{"compound": "gaseous CrS⁻", "system": "sextet, anion of: chromium monosulfide", "method": "ωB97X-D3(BJ)", "distance between the chromium and sulfur atoms [angstrom]": 2.146}